Ni5AuPt4 in P4/mmm, tetragonal | OFR2 | electronic density of states near the Fermi level (within about 0.2 eV) 1.255 states/eV per atom | spin polarisation in the vicinity of the Fermi level -53.07 % | maximum site-projected spin moment 0.758 μ_B
Mn2Sr2CP2 in C2/m, monoclinic | DFT-r2SCAN (remark: doubtful: the average over energy may be far from the value at the Fermi level itself, and can even change the other way) | electronic density of states near the Fermi level (within about 0.2 eV) 0.605 states/eV per atom
ZnAlMn2 in P4/mmm, tetragonal | DFT-r2SCAN | electronic density of states near the Fermi level (within about 0.2 eV) 0.546 states/eV per atom | ⟨vF⟩ 4.062 10⁵ m/s | spin polarisation in the vicinity of the Fermi level -44.84 % | G_Hill 65.80 GPa | polycrystalline Young's modulus (Hill) 159.2 GPa | stiffness matrix element C11 174.0 GPa
Ni6SiSb in P4/mmm | PBEsol+SOC | electronic density of states near the Fermi level (within about 0.2 eV) 0.523 states/eV per atom
GeSnC in I41md, tetragonal | DFT (LDA) (remark: doubtful: it relaxed to a cell whose proportions differ from the given one's by over 8%) | electronic density of states near the Fermi level (within about 0.2 eV) 0.288 states/eV per atom
Cu3V in Pm-3m, cubic, keeping the VIr3 lattice | MVS | electronic density of states near the Fermi level (within about 0.2 eV) 0.546 states/eV per atom | ⟨vF⟩ 4.182 10⁵ m/s | spin polarisation in the vicinity of the Fermi level -3.00 % | maximum site-projected spin moment 2.329 μ_B
Ta2W7 in P-3m1 | MS2 | electronic density of states near the Fermi level (within about 0.2 eV) 0.339 states/eV per atom
FeLa2Te in R-3m, rhombohedral, keeping the La2GaTe lattice | LAK | electronic density of states near the Fermi level (within about 0.2 eV) 0.383 states/eV per atom | ⟨vF⟩ 2.305 10⁵ m/s | spin polarisation in the vicinity of the Fermi level -44.44 % | maximum site-projected spin moment 2.696 μ_B
Fe7ScZr in Cm, monoclinic | DFT-PBEsol | electronic density of states near the Fermi level (within about 0.2 eV) 0.848 states/eV per atom | spin polarisation in the vicinity of the Fermi level -8.50 % | maximum site-projected spin moment 2.163 μ_B
Ir3Cr in P63/mmc, hexagonal, +2.25% strain applied along the [0001] axis | DFT-PBEsol | electronic density of states near the Fermi level (within about 0.2 eV) 0.799 states/eV per atom | spin polarisation in the vicinity of the Fermi level 31.97 % | maximum site-projected spin moment 0.850 μ_B | spin-orbit-induced magnetic anisotropy energy (positive for an easy axis) -0.093 meV/atom | MAE per unit volume (positive for easy-axis anisotropy) -1.097 MJ/m³ | orbital magnetic moment μL of the most magnetic species 0.058 μ_B
MnCrSe4 in C2/m, monoclinic | DFT-r2SCAN | electronic density of states near the Fermi level (within about 0.2 eV) 0.327 states/eV per atom | spin polarisation in the vicinity of the Fermi level 48.80 % | maximum site-projected spin moment 3.353 μ_B
Pt5GaAs in P4/mmm, +1.5% shear strain between [100] and [001] | DFT-PBEsol | electronic density of states near the Fermi level (within about 0.2 eV) 0.164 states/eV per atom | strain energy 0.888 meV/atom | tangential stress 1.221 GPa
BiAg6Au2 in Immm, orthorhombic, at 1.5 gigapascals | DFT-HSE06 (remark: doubtful: the k-mesh, or the interpolation on it, may be too coarse) | electronic density of states near the Fermi level (within about 0.2 eV) 0.214 states/eV per atom
tetragonal MoGe2, +1.2% (100) biaxial strain | MS2 | electronic density of states near the Fermi level (within about 0.2 eV) 0.196 states/eV per atom | ⟨vF⟩ 3.877 10⁵ m/s
Ti2ZrSi2 in P4/mbm, tetragonal, ε = -3% along [001], all other strain components zero | DFT-r2SCAN | electronic density of states near the Fermi level (within about 0.2 eV) 0.719 states/eV per atom | strain energy 9.522 meV/atom | uniaxial stress (+ tensile, − compressive) -6.297 GPa
NiFe2W in P4/mmm, tetragonal | DFT (LDA) | electronic density of states near the Fermi level (within about 0.2 eV) 1.008 states/eV per atom | ⟨vF⟩ 2.466 10⁵ m/s | maximum site-projected spin moment 0.000 μ_B